| Crystal | Symmetry | Theory | Remark | Result |
|---|---|---|---|---|
| O3Ti2 | Pnma | r²SCAN+U | - | largest atomic moment 0.74 μB; magnetisation 0.44 T; lead of parallel spins over the best other order 2.3 meV per magnetic atom |
| Cl2NiPtS2 | P2/m | r²SCAN+rVV10 | - | largest atomic moment 1.53 μB; magnetisation 0.00 T; lead of parallel spins over the best other order -15 meV per magnetic atom |
| BaScSi | P4/nmm | r²SCAN+rVV10 | - | largest atomic moment 0.30 μB; magnetisation 0.10 T; size of the spin polarisation at Fermi level 14 %; lead of parallel spins over the best other order 15 meV per magnetic atom |
| B2 VRu | Pm-3m | DFT-r2SCAN | - | largest atomic moment 0.92 μB; lead of parallel spins over the best other order 27.7 meV per magnetic atom |
| RbIrTaO6 | Imm2 | DFT-r2SCAN | - | largest atomic moment 1.01 μB; magnetisation 0.00 T; lead of parallel spins over the best other order -11 meV per magnetic atom |
| Gd5O12Sc3 | P-1 | DFT-r2SCAN | the magnetic order is undecided | largest atomic moment 6.85 μB; magnetisation 0.31 T; lead of parallel spins over the best other order -2 meV per magnetic atom |
| CrLiS4V2 | P3m1 | DFT-r2SCAN | the magnetic order is undecided | largest atomic moment 2.79 μB; magnetisation 0.00 T |
| FeMn15NO34 | P1 | r²SCAN+U | - | largest atomic moment 3.89 μB; magnetisation 0.00 T; lead of parallel spins over the best other order -21 meV per magnetic atom |
| Co9FeMnSn6ZnZr6 | P1 | DFT-r2SCAN | the magnetic order is undecided | largest atomic moment 3.92 μB; magnetisation 0.01 T; size of the spin polarisation at Fermi level 2 %; lead of parallel spins over the best other order -19 meV per magnetic atom |
| AgCu2NaO4 | P-1 | r²SCAN+U | - | largest atomic moment 0.61 μB; lead of parallel spins over the best other order -92 meV per magnetic atom |
| MoV4 | R-3m | DFT-r2SCAN | the magnetic order is undecided | largest atomic moment 0.60 μB; magnetisation 0.00 T; size of the spin polarisation at Fermi level 0.00 %; lead of parallel spins over the best other order -3.5 meV per magnetic atom |
| Cr2O6Ru | P42/mnm | r²SCAN+U | - | largest atomic moment 2.03 μB; magnetisation 0.26 T; size of the spin polarisation at Fermi level 100 %; lead of parallel spins over the best other order -121 meV per magnetic atom |
| MnS2Zn | Pmc21 | DFT-HSE06 | - | largest atomic moment 4.29 μB; magnetisation 0.00 T; lead of parallel spins over the best other order -66 meV per magnetic atom |
| FeO4Pr | C2/c | DFT-r2SCAN | 4f moments left out | largest atomic moment 2.17 μB; magnetisation 0.00 T; lead of parallel spins over the best other order -28.6 meV per magnetic atom |
| Cr3NPd | Pm-3m | OFR2 | the magnetic order is undecided | largest atomic moment 1.90 μB; magnetisation 0.31 T; size of the spin polarisation at Fermi level 10 %; lead of parallel spins over the best other order -198 meV per magnetic atom |
| CuMn3Se4 | P-43m | DFT-r2SCAN | the magnetic order is undecided | largest atomic moment 4.24 μB; magnetisation 0.86 T; size of the spin polarisation at Fermi level 100 %; lead of parallel spins over the best other order 0.0 meV per magnetic atom |